{"formula": "α-cristobalite SiO2 cut along the (101) plane and hydroxylated to 4.9 Q³ Si–OH groups per nm²", "case": "etch step (*O)SiF3 + SF4(g) → *OSF3 + SiF4(g) (SF4 breaking the last Si-O back bond; once the site has reacted with 2 HF), 1.63 nm² supercell", "xc": "HSE06-D3(BJ)//r2SCAN+rVV10 with a ωB97M-V cluster correction", "remark": "r2SCAN+rVV10 missed its lab check on barriers", "energy barrier from the adsorbed reactants to the transition state [eV]": 1.08, "ETS (relative to separated reactants) [eV]": 0.59, "reverse activation energy relative to the adsorbed products [eV]": 0.64}
{"formula": "clean Si(001)-2×1", "case": "reaction C2H2(g) → C2H2* (addition to dangling bonds; one C atom bonds to each site) at the two atoms of one dimer (bare Si and bare Si), 2.36 nm² cell", "xc": "rev-vdW-DF2//r2SCAN+rVV10", "remark": "r2SCAN+rVV10 missed its lab check on barriers; a barrierless path may exist", "activation barrier from the adsorbed state [eV]": 0.04, "TS energy vs. separated reactants [eV]": -0.58, "energy barrier of the reverse step [eV]": 2.18}